Computed values

unsupported 3-cation-layer Hf0.5Zr0.5O2 (111) slab cleaved from the centrosymmetric orthorhombic Pbcn phase, orientation given in the axes of a 4.9 × 5.7 × 5.2 Å cell, Hf planes alternating with Zr planes, both faces clean
functional: r2SCAN+rVV10
remark: not checked against measurements; it may have no barrier to the lower form; only metastable
spacing between cation layers 1 and 2 (counted from the face with the higher vacuum level): 3.026 Å
spacing between cation layers 2 and 3 (counted from the face with the higher vacuum level): 3.030 Å